First-principles data

A surface Co atom (bonded to 9 Co, and to F of the adsorbate; 0.2 Å above the adsorbate-free surface's top heavy atom; one of 2 alike) beside intact adsorbed HfF4 on clean (0001) surface of cobalt (at a coverage of 1.19/nm²) was studied in PBEsol ΔSCF on r²SCAN+rVV10 geometries (remark: its lab check passed, but had no case like this; about the mean of a spin-split line), where its Co 2p3/2 binding energy shift relative to the substrate peak equals -0.13 eV.